First-principles data

GaIn₃Se₂S₂ (Cm), external pressure of 1.5 GPa by HSE06+D3(BJ) → calculated band-gap energy 1.62 eV